First-principles data

Q: What does DFT-HSE06 give for Al2O3/In0.5Ga0.5As(110) with Ga_As near the interface (site 5.1 Å inside In0.5Ga0.5As from interface 1, where the upper (110) face of In0.5Ga0.5As meets Al2O3, with 2 Ga and 2 In nearest neighbours) (remark: one site in one model; this method missed its lab check)?
A: The transition level above valence band of In0.5Ga0.5As (0/-1) is 0.30 eV, the transition level below conduction band of In0.5Ga0.5As (0/-1) is 0.22 eV, the transition level above valence band of amorphous Al2O3 (0/-1) is 4.35 eV and the transition level below conduction band of amorphous Al2O3 (0/-1) is 1.09 eV.